DFT results

monoclinic MnCoZn4Ge3Te9 (#8) by r²SCAN → density ρ 5.62 g/cc, cohesive energy (E_coh) 2.84 eV/atom
LaYHfO5 (P212121), no spin by r²SCAN+rVV10 → formation energy from the elements -3.86 eV/atom